Simulation summary

SrAg4Ge3 (P4/mmm), on the lattice of SrZn4Ge3 | r²SCAN | DOS near E_F (about ±0.2 eV): 0.340 states/eV per atom
trigonal CuCa2SrSi2O8 (P-3m1) | BLYP (remark: doubtful: the run may have ended in a false, metastable or unconverged electronic or spin state) | DOS near E_F (about ±0.4 eV): 0.330 states/eV per atom | maximum site-projected spin moment: 0.000 μB
hexagonal Hf4N2AsS (P-6m2) | MACE-MPA-0 (machine-learned potential) | average volume per atom: 14.9 A^3/atom
monoclinic C30H18 (P21/c), at 4 GPa | r²SCAN+D3(BJ) (remark: doubtful) | reciprocal of the direction-averaged inverse hole effective mass: 0.850 m0
hexagonal Pd3Mg (P63/mmc) | GGA-PBEsol | bulk elastic modulus: 149 GPa
tetragonal HfAl2ZnN4 (I-42m) | GGA-PBEsol | calculated E_gap: 2.51 eV
tetragonal RuLaC2 (P41) | MS1 (remark: doubtful: it includes the strain energy of another functional's geometry) | relative energy vs. the Cmcm polymorph: 46.08 meV per atom
tetragonal ordered Ba1.5Sr0.5Ti2O5 (I4/mmm) | rMS-RPBEl | calculated E_gap: 0.00 eV
Hf3RhCo4Ir4 (P2/m) | PBEsol+DMFT | maximum dynamically screened moment of a d shell in the paramagnetic state: 0.659 μB | largest instantaneous d-shell magnetic moment: 1.579 μB | quasiparticle mass renormalisation: 1.755
InSiTe3, two-dimensional crystal, +1.5% biaxial strain in its plane | HSE | ionization potential: 5.81 eV
SnSSe (P63mc), +2% biaxial strain in the (0001) plane | PET-OMat-S+D3(BJ) (machine-learned potential) (remark: without LO-TO splitting) | top zone-centre optical mode: 306 cm^-1
tetragonal MoTa7 (I4/mmm) | r²SCAN | a: 4.648 angstrom | c: 13.14 angstrom | volumetric mass density: 15.94 g/cm3 | mean nearest-neighbour distance: 2.830 angstrom | shortest bond length from Ta to its first coordination sphere: 2.824 angstrom | first-shell Ta bond distance (max.): 3.360 angstrom
orthorhombic Hg6Mg2Sr (Immm), +3.6% biaxial strain in the (001) plane | PET-OMAD-S (machine-learned potential) (remark: doubtful: it relaxed to a cell whose proportions differ from the given one's by over 8%) | E_strain: 8.226 meV per atom | average in-plane stress (tensile positive): 1.381 GPa
rhombohedral YOBr (R-3m) | PET-OMAD-S+D3(BJ) (machine-learned potential) | single-crystal elastic constant C44: 12.57 GPa | Poisson's ratio (Hill): 0.296
thortveitite (Sc2Si2O7) (C2/m) | HISS+SOC | calculated E_gap: 7.40 eV
VPt2S6 (R-3), spins ferromagnetic | r²SCAN+rVV10 | DOS near E_F (about ±0.4 eV): 0.433 states/eV per atom | DOS spin polarization near E_F: 66.10 % | maximum site-projected spin moment: 1.347 μB